First-principles data

rev-vdW-DF2 predicts that the band of the symmetric C-H stretch of CH3 bonded to C (mixed with the symmetric C-H stretch of CH2 bonded to two C; one mode per cell) at the reacting site before the step O-H* + O-Si(nPr)Cl2* → (O)2Si(nPr)Cl* + HCl (earlier: Si(nPr)Cl3 binds at O-H and loses Cl as HCl) on amorphous SiO2 surface with 4.1 OH groups per nm² (computational cell 1.5 nm² in area) (remark: not checked against measurements; one small patch, and a learned potential made the glass) has an infrared intensity per cell for polarization perpendicular to the surface of 0.9 km/mol.

PBEsol gives the band of the N-H stretch of hydrogen-bonded NH2 bonded to Hf and Si (the lower in wavenumber of 2 such; one mode per cell) at the reacting site after the step N-HfCl3* + NH3 → N-HfCl2(NH2)* + HCl (earlier: HfCl4 binds at N-H and loses Cl as HCl) on (0001) surface of β-Si3N4 bearing 6.0 NH2 and 6.0 NH per square nanometer (computational cell 1.5 nm² in area) (remark: not checked against measurements; the product may have lower forms; rough, from few k-points) an IR intensity per cell summed over both in-plane directions of 450 km/mol.

rev-vdW-DF2 gives the band of the symmetric Si-C stretch of CH3 bonded to Si (one mode per cell) at the reacting site after the step O-H* + SiMe3(NMe2) → O-SiMe3* + HNMe2 on amorphous HfO2 surface with 6.7 OH groups per nm² (computational cell 1.2 nm² in area) (remark: not checked against measurements; one small patch, and a learned potential made the glass; the product may have lower forms) an infrared intensity per cell for polarization perpendicular to the surface of 0.5 km/mol.

PBEsol gives the band of the scissor of CH2 bonded to C and Zn (one mode per cell) at the reacting site before the step O-H* + O-ZnEt* → (O)2Zn* + C2H6 (earlier: ZnEt2 binds at O-H and loses Et as C2H6) on amorphous InGaZnO4 with 6.9 OH per nm² (1.2 nm² cell) (remark: not checked against measurements; one small patch, and a learned potential made the glass; rough, from few k-points) an IR intensity per cell summed over both in-plane directions of 0.1 km/mol.

r2SCAN+rVV10 gives the band of the bend of OH bonded to two Al (the highest in wavenumber of 4 such; one mode per cell) at the reacting site before the step Ru(chd)(CO)3 → Ru(chd)(CO)2* + CO (chd = 1,3-cyclohexadiene) on surface-hydroxylated α-Al2O3(0001) with bridge-bonded OH at an areal density of 15.3 nm⁻² (computational cell 1.4 nm² in area) (remark: not checked against measurements) an infrared intensity per cell for polarization perpendicular to the surface of 13 km/mol.

rev-vdW-DF2 predicts that the band of the C-C stretch of CH3 bonded to C (mixed with the N-C stretch of CH2 bonded to C and N; the lower in wavenumber of 2 such; 3 modes per cell) at the reacting site after the step Si-H* + Hf(NEtMe)4 → Si-Hf(NEtMe)3* + HNEtMe on H-terminated Si(111) (one H per surface Si atom) (computational cell 1.2 nm² in area) (remark: not checked against measurements; the product may have lower forms) has an infrared intensity per cell for polarization perpendicular to the surface of 4.3 km/mol.

r2SCAN+rVV10 predicts that the band of the bend of GeH bonded to three Si (2 modes per cell) at the reacting site before the step O-H* + SiMe3(NMe2) → O-SiMe3* + HNMe2 on Si0.5Ge0.5(100), dimers OH-terminated on Si and H-terminated on Ge, alternating sides along the row (computational cell 1.2 nm² in area) (remark: not checked against measurements; one random arrangement of the alloy) has an infrared intensity per cell for polarization perpendicular to the surface of 0.9 km/mol.

rev-vdW-DF2 predicts that the band of the W-F stretch of F bonded to Mo and W (2 modes per cell) at the reacting site before the step WF5* → WF4* + F* (earlier: WF6 dissociates at its bond to F) on uncovered (110) face of molybdenum (computational cell 1.1 nm² in area) (remark: not checked against measurements) has an infrared intensity per cell for polarization perpendicular to the surface of 4.3 km/mol.

PBEsol gives the band of the Si-Si stretch of SiH2 bonded to Si (one mode per cell) at the reacting site after the step Si2H6(g) → Si2H5* + H* (at the two atoms of one dimer (bare Si and bare Si)) on clean Si0.75Ge0.25(001)-2×1 (2.4 nm² cell) (remark: not checked against measurements; the product may have lower forms) an infrared intensity per cell for polarization perpendicular to the surface of 0.9 km/mol.

rev-vdW-DF2 predicts that the band of the W-F stretch of F bonded to Ru and W (2 modes per cell) at the reacting site after the step WF4* → WF3* + F* (earlier: WF6 dissociates at its bond to F, then the fragment gives F to the face) on uncovered (0001) face of ruthenium (computational cell 1.0 nm² in area) (remark: not checked against measurements; the product may have lower forms) has an infrared intensity per cell for polarization perpendicular to the surface of 1.7 km/mol.

PBEsol predicts that the band of the bend of OH bonded to three La (mixed with the antisymmetric La-O stretch of OH bonded to three La; the 5th highest in wavenumber of 6 such; 6 modes per cell) on hydroxylated hexagonal La2O3(0001), with 10.0 OH per nm² (1.2 nm² cell) (remark: not checked against measurements; one of several forms of this termination) has an infrared intensity per cell for polarization perpendicular to the surface of 21 km/mol.

rev-vdW-DF2 gives the band of the bend of OH bonded to Ti (mixed with the Ti-O stretch of OH bonded to Ti; the 2nd highest in wavenumber of 4 such; 2 modes per cell) on anatase TiO2(001) with a terminal OH density of 4.7 nm⁻² (computational cell 1.3 nm² in area) (remark: not checked against measurements; the real surface's full reconstruction is left out) an infrared intensity per cell for polarization perpendicular to the surface of 21 km/mol.